Computed values

At the TASK level, Zr$_{3}$Pt$_{4}$Sb$_{4}$ (space group I-42m) (remark: doubtful) shows a direction-averaged hole mass m$_{h}$ (harmonic mean) of 0.465 m0.
According to rev-vdW-DF2, SOBr$_{2}$ (space group P2$_{1}$/m) (remark: doubtful) has a direction-averaged hole mass m$_{h}$ (harmonic mean) of 1.494 m0.
According to DFT-LDA, KAlO$_{2}$ (space group Pbca) (biaxial ε$_{∥}$ = -0.8%, (001) plane) (remark: doubtful) has a direction-averaged hole mass m$_{h}$ (harmonic mean) of 3.118 m0.
According to DFT-LDA, SiSe$_{2}$ (space group Ibam) (-0.75% uniaxial strain parallel to [100]) has a direction-averaged hole mass m$_{h}$ (harmonic mean) of 1.480 m0.
At the DFT-LDA level, TlAuCdS$_{2}$ (space group P2/c) shows a direction-averaged hole mass m$_{h}$ (harmonic mean) of 0.867 m0, an arithmetic mean of the Voigt and Reuss shear moduli of 9.27 GPa, a Hill-averaged Young's modulus of 25.70 GPa, an isotropic Poisson ratio (VRH) of 0.387 and a v$_{L}$ (polycrystal) of 2.479 km s⁻¹.
According to r2SCAN+rVV10, C$_{12}$H$_{28}$NiP$_{2}$Se$_{4}$ (space group P2$_{1}$/c) (at 4.5 GPa) (remark: doubtful) has a direction-averaged hole mass m$_{h}$ (harmonic mean) of 7.380 m0.
At the SOGGA level, KBaSb (space group F-43m) (remark: doubtful) shows a direction-averaged hole mass m$_{h}$ (harmonic mean) of 1.032 m0.
At the N12 level, C$_{16}$H$_{10}$ZnN$_{4}$O$_{2}$ (space group P-1) shows a direction-averaged hole mass m$_{h}$ (harmonic mean) of 2.864 m0.
According to DFT (PBEsol), Mg$_{4}$Pb$_{4}$Te$_{3}$SSe$_{4}$ (space group P1) has a direction-averaged hole mass m$_{h}$ (harmonic mean) of 0.558 m0.
According to DFT (PBEsol), Sr$_{2}$GeO$_{4}$ (space group Fddd) ([100] axis strained by +1.6%, remaining dimensions unchanged) (remark: doubtful) has a direction-averaged hole mass m$_{h}$ (harmonic mean) of 1.865 m0.
According to r2SCAN+D3(BJ), H5NCl2 (space group Imm2) (+1.8% shear strain between [010] and [001]) (remark: doubtful) has a direction-averaged hole mass m$_{h}$ (harmonic mean) of 1.713 m0.
At the GLLB-SC level, PNO (space group Cc) shows a direction-averaged hole mass m$_{h}$ (harmonic mean) of 1.556 m0.
According to MVS, Fr$_{2}$NaLiSe$_{2}$ (space group P-4m2) has a direction-averaged hole mass m$_{h}$ (harmonic mean) of 1.131 m0.
At the DFT (PBEsol) level, PbZn$_{3}$S$_{4}$ (space group R3m) (cell parameters taken from PbZn$_{3}$Se$_{4}$) shows a direction-averaged hole mass m$_{h}$ (harmonic mean) of 0.514 m0.
At the rVV10 level, C7H5AtO2 (space group P21) shows a direction-averaged hole mass m$_{h}$ (harmonic mean) of 1.504 m0, an arithmetic mean of the Voigt and Reuss shear moduli of 4.16 GPa, a Hill-averaged Young's modulus of 11.50 GPa and an isotropic Poisson ratio (VRH) of 0.381.
At the SCAN level, GaAl$_{4}$PAs$_{4}$ (space group R3m) shows a direction-averaged hole mass m$_{h}$ (harmonic mean) of 0.246 m0.
At the hybrid DFT (HSE06) level, Nb$_{2}$Ir$_{2}$GaBi (space group I-42d) (cell parameters taken from Nb$_{2}$Co$_{2}$GaBi) (remark: doubtful) shows a direction-averaged hole mass m$_{h}$ (harmonic mean) of 0.417 m0.
According to rSCAN, NaBrF$_{6}$ (space group R-3m) (remark: doubtful) has a direction-averaged hole mass m$_{h}$ (harmonic mean) of 4.329 m0.
According to GLLB-SC, HfSn4Se10 (space group P-3m1) has a direction-averaged hole mass m$_{h}$ (harmonic mean) of 0.344 m0.
According to hybrid DFT (HSE06), Li$_{6}$TaBiO$_{8}$ (space group Fmm2) (-1% uniaxial strain parallel to [010]) (remark: doubtful) has a direction-averaged hole mass m$_{h}$ (harmonic mean) of 2.068 m0.
At the DFT (PBEsol) level, CuV$_{2}$O$_{6}$ (space group Amm2) (remark: doubtful) shows a direction-averaged hole mass m$_{h}$ (harmonic mean) of 3.196 m0.
At the DFT (PBEsol) level, theta-Al$_{2}$O$_{3}$ (space group C2/m) (+1.2% uniaxial strain parallel to [100]) shows a direction-averaged hole mass m$_{h}$ (harmonic mean) of 4.073 m0, a ΔE vs. the undeformed cell of 0.719 meV per atom and a σ$_{uniaxial}$ (tensile > 0) of 2.259 GPa.
According to DFT-LDA, Mg$_{2}$HgZnS$_{4}$ (space group P3m1) has a direction-averaged hole mass m$_{h}$ (harmonic mean) of 0.408 m0.
According to DFT (PBEsol), Ba$_{2}$SiOSe$_{3}$ (space group P2$_{1}$/m) (remark: doubtful) has a direction-averaged hole mass m$_{h}$ (harmonic mean) of 0.506 m0.
According to DFT-LDA, pyrite-type SiN$_{2}$ (remark: doubtful) has a direction-averaged hole mass m$_{h}$ (harmonic mean) of 0.716 m0.
At the DFT-LDA level, TlAlF$_{6}$ (space group R-3) shows a direction-averaged hole mass m$_{h}$ (harmonic mean) of 2.719 m0.
At the GFN1-xTB (tight binding) level, Ag$_{2}$HgBr$_{2}$I$_{2}$ (space group P1) shows a direction-averaged hole mass m$_{h}$ (harmonic mean) of 0.977 m0, an arithmetic mean of the Voigt and Reuss shear moduli of 5.77 GPa, a Hill-averaged Young's modulus of 14.94 GPa, an isotropic Poisson ratio (VRH) of 0.293 and a v$_{L}$ (polycrystal) of 1.883 km s⁻¹.
At the DFT (PBEsol) level, ZnCoC$_{4}$N$_{4}$Se$_{4}$ (space group I-4) shows a direction-averaged hole mass m$_{h}$ (harmonic mean) of 1.532 m0 and a largest local magnetic moment (spin contribution) of 2.254 Bohr magnetons.
At the DFT (PBEsol) level, a free-standing 2D crystal of WMo$_{2}$S$_{6}$ (biaxially strained in plane by +4.5%) shows a direction-averaged hole mass m$_{h}$ (harmonic mean) of 1.861 m0, a ΔE vs. the undeformed cell of 58.37 meV per atom and a mean in-plane stress (σ$_{xx}$ + σ$_{yy}$)/2 (negative in compression) of 6.691 N/m.
At the DFT (r2SCAN) level, CsMgBiBr$_{6}$ (space group P-31c) shows a direction-averaged hole mass m$_{h}$ (harmonic mean) of 5.902 m0.
At the rev-vdW-DF2 level, Ge2ZnO3 (space group P21/m) (on the lattice of Sn2ZnO3) shows a direction-averaged hole mass m$_{h}$ (harmonic mean) of 3.132 m0.
At the revTPSS level, ZnPbSn$_{2}$O$_{6}$ (space group R3) shows a direction-averaged hole mass m$_{h}$ (harmonic mean) of 1.709 m0.